fluorine substituting for oxygen in amorphous indium gallium oxide with In:Ga = 1:1, at an O site originally bonded to Ga at 1.83 Å, In at 2.09 Å, In at 2.10 Å; DD-PBE0 (remark: a learned potential made the glass; not checked against measurements; one site in one model; includes a lasting rearrangement of the glass); Fermi level, counted upwards from the conduction band minimum, at which the ion takes two electrons and parts into a neutral O vacancy and a distant ion (charge +1) 0.52 eV
F on O's site in amorphous Ga-Zn oxide (Ga:Zn = 1:2), at an O site originally bonded to Ga at 1.92 Å, Zn at 1.96 Å, Zn at 1.99 Å, Zn at 2.09 Å; HISS (remark: a learned potential made the glass; not checked against measurements; one site in one model; includes a lasting rearrangement of the glass); Fermi level, counted upwards from the conduction band minimum, at which the ion takes two electrons and parts into a neutral O vacancy and a distant ion (charge +1) -0.31 eV
amorphous Ga$_{2}$O$_{3}$ with one O atom replaced by Cl, at an O site originally bonded to Ga at 1.81 Å, Ga at 1.89 Å, Ga at 1.90 Å; DD-PBE0 (remark: a learned potential made the glass; not checked against measurements; one site in one model; includes a lasting rearrangement of the glass); Fermi level, counted upwards from the conduction band minimum, at which the ion takes two electrons and parts into a neutral O vacancy and a distant ion (charge +1) -0.83 eV
Cl_O defect in a-In-Ga-Zn-O with a cation ratio of In:Ga:Zn = 3:2:1, at an O site originally bonded to Ga at 1.88 Å, Ga at 1.89 Å, In at 2.25 Å, In at 2.29 Å; HSE06 hybrid DFT (remark: a learned potential made the glass; not checked against measurements; one site in one model; includes a lasting rearrangement of the glass); Fermi level, counted upwards from the conduction band minimum, at which the ion takes two electrons and parts into a neutral O vacancy and a distant ion (charge +1) 0.73 eV
F_O defect in a-In-Ga-Zn-O with a cation ratio of In:Ga:Zn = 1:3:2, at an O site originally bonded to Ga at 1.79 Å, Zn at 1.94 Å, Zn at 2.10 Å, In at 2.41 Å; r2SCAN meta-GGA (remark: a learned potential made the glass; not checked against measurements; one site in one model); Fermi level, counted upwards from the conduction band minimum, at which the ion takes two electrons and parts into a neutral O vacancy and a distant ion (charge +1) 0.21 eV
one F atom replacing one O atom in a-InGaZnO$_{4}$ cooled at a rate of 3 K ps⁻¹, at an O site originally bonded to Ga at 1.84 Å, Ga at 1.86 Å, In at 2.20 Å; HISS (remark: a learned potential made the glass; not checked against measurements; one site in one model); Fermi level, counted upwards from the conduction band minimum, at which the ion takes two electrons and parts into a neutral O vacancy and a distant ion (charge +1) 0.21 eV
F_O defect in a-In-Ga-Zn-O with a cation ratio of In:Ga:Zn = 1:1:2, at an O site originally bonded to Zn at 1.93 Å, Zn at 2.01 Å, In at 2.08 Å, Zn at 2.11 Å; HSE06 (relaxed in HSE06) (remark: a learned potential made the glass; not checked against measurements; one site in one model; includes a lasting rearrangement of the glass); Fermi level, counted upwards from the conduction band minimum, at which the ion takes two electrons and parts into a neutral O vacancy and a distant ion (charge +1) 0.00 eV
F on O's site in amorphous In-Ga-Zn oxide (In:Ga:Zn = 2:1:2), at an O site originally bonded to Zn at 1.93 Å, Zn at 1.93 Å, In at 2.16 Å, In at 2.22 Å; DD-PBE0 (remark: a learned potential made the glass; not checked against measurements; one site in one model); Fermi level, counted upwards from the conduction band minimum, at which the ion takes two electrons and parts into a neutral O vacancy and a distant ion (charge +1) 0.68 eV
fluorine substituting for oxygen in amorphous indium zinc oxide with In:Zn = 2:1, at an O site originally bonded to Zn at 1.90 Å, In at 2.05 Å, In at 2.08 Å; HSE06 (relaxed in HSE06) (remark: a learned potential made the glass; not checked against measurements; one site in one model; includes a lasting rearrangement of the glass); Fermi level, counted upwards from the conduction band minimum, at which the ion takes two electrons and parts into a neutral O vacancy and a distant ion (charge +1) 0.63 eV
chlorine substituting for oxygen in amorphous gallium zinc oxide with Ga:Zn = 2:1, at an O site originally bonded to Ga at 1.83 Å, Ga at 1.84 Å, Zn at 2.02 Å; DD-PBE0 (remark: a learned potential made the glass; not checked against measurements; one site in one model; includes a lasting rearrangement of the glass); Fermi level, counted upwards from the conduction band minimum, at which the ion takes two electrons and parts into a neutral O vacancy and a distant ion (charge +1) -0.40 eV
F on O's site in amorphous In-Ga-Zn oxide (In:Ga:Zn = 2:1:3), at an O site originally bonded to Zn at 1.85 Å, Zn at 2.10 Å, In at 2.15 Å; r2SCAN meta-GGA (remark: a learned potential made the glass; not checked against measurements; one site in one model); Fermi level, counted upwards from the conduction band minimum, at which the ion takes two electrons and parts into a neutral O vacancy and a distant ion (charge +1) 0.93 eV
Cl_O defect in a-In-Ga-Zn-O with a cation ratio of In:Ga:Zn = 5:1:3, at an O site originally bonded to Zn at 1.99 Å, In at 2.05 Å, In at 2.09 Å; DD-PBE0 (remark: a learned potential made the glass; not checked against measurements; one site in one model; includes a lasting rearrangement of the glass); Fermi level, counted upwards from the conduction band minimum, at which the ion takes two electrons and parts into a neutral O vacancy and a distant ion (charge +1) 0.51 eV